First-principles data

gas-phase adduct of RhCl(CO) with CH3CH2I preceding oxidative addition to form Rh(C2H5)ClI(CO), triplet state | PW6B95-D3(BJ)//ωB97X-D3(BJ) (remark: not checked against measurements) | ΔH(298 K) relative to separated reactants: -70.3 kJ/mol